Crystal	Symmetry	Case	Theory	Wire-grid extinction ratio at 365 nm [dB]	Wire-grid transmittance at 365 nm [%]
Co2Ni4Cu	R-3m, rhombohedral	gap: HSE06, wavelength: 365, period: 100, width: 30, height: 150	Meep, on PBEsol	25.2	71
SrZn2Sn2	P21/m, monoclinic	-	Meep, on r²SCAN	33.1	70
NiNb3Se6	P6322, hexagonal	-	Meep, on r²SCAN	22.6	68
Mn3Pd7	C2/m, monoclinic	-	Meep, on r²SCAN	29.1	68
Sc2HfN3	P-3m1, trigonal	-	Meep, on r²SCAN	8.5	80
Mn8H5	P-4m2, tetragonal	gap: HSE06, wavelength: 365, period: 100, width: 30, height: 300	Meep, on r²SCAN	47.2	48
Ba3Cu2O5	Immm, orthorhombic	-	Meep, on r²SCAN with the gap of HSE06	12.0	65
NbCoSi	Pnma	-	Meep, on r²SCAN	33.1	65